DFT results

Formula & System & Functional & Remark & log10 of the ratio of the uptake rate on bare Si to that on Si$_{2}$N$_{2}$O at 400 °C \\
\hline
bare Si(100), with buckled dimers (p(2×2)) versus amorphous Si2N2O with 1.7 NH2, 3.4 OH and 3.4 NH per nm² & initial uptake of BCl3 with no inhibitor, precursor at 10 Pa & transition-state theory on r²SCAN+rVV10 (no better than guessing on published processes) & this method missed its lab check on sticking probabilities; first steps on ideal surfaces, not a film's selectivity; one patch of a glass that a learned potential made; the slab has a lower form; this approach missed its lab check on selectivity; uptake on bare Si may be too high & -0.1 \\